| crystal | space group | functional | result |
|---|---|---|---|
| cubic Nb6HgIn | Pm-3 | PBEsol, harmonic | lowest Γ-point optical phonon frequency (PBEsol, negative if imaginary) 80 cm^-1; PBEsol wavenumber of the highest mode at q = 0 with no LO-TO correction 208 cm^-1; lowest cell-doubling zone-boundary phonon frequency from PBEsol (imaginary frequencies given as negative) -60 cm^-1; most negative imaginary-mode wavenumber calculated with the PBEsol functional (0 if none) -60 cm^-1; highest phonon frequency calculated with PBEsol 216 cm^-1 |
| YCuSi | P63/mmc | PBEsol, harmonic | lowest Γ-point optical phonon frequency (PBEsol, negative if imaginary) 71 cm^-1; PBEsol wavenumber of the highest mode at q = 0 with no LO-TO correction 338 cm^-1; lowest cell-doubling zone-boundary phonon frequency from PBEsol (imaginary frequencies given as negative) 62 cm^-1; most negative imaginary-mode wavenumber calculated with the PBEsol functional (0 if none) 0 cm^-1; highest phonon frequency calculated with PBEsol 355 cm^-1; ⟨ωph⟩ from PBEsol 187 cm^-1 |
| WTc | Pm-3m | PBEsol, harmonic | lowest Γ-point optical phonon frequency (PBEsol, negative if imaginary) 74 cm^-1; PBEsol wavenumber of the highest mode at q = 0 with no LO-TO correction 74 cm^-1; lowest cell-doubling zone-boundary phonon frequency from PBEsol (imaginary frequencies given as negative) 86 cm^-1; PBEsol frequency of the most unstable phonon mode (negative, or 0 if no mode is imaginary) 0 cm^-1; highest phonon frequency calculated with PBEsol 229 cm^-1; ⟨ωph⟩ from PBEsol 133 cm^-1 |
| Li3MgPdAu3 | R-3m | PBEsol, harmonic | lowest Γ-point optical phonon frequency (PBEsol, negative if imaginary) 29 cm^-1; PBEsol wavenumber of the highest mode at q = 0 with no LO-TO correction 380 cm^-1; lowest cell-doubling zone-boundary phonon frequency from PBEsol (imaginary frequencies given as negative) 12 cm^-1; highest phonon frequency calculated with PBEsol 413 cm^-1 |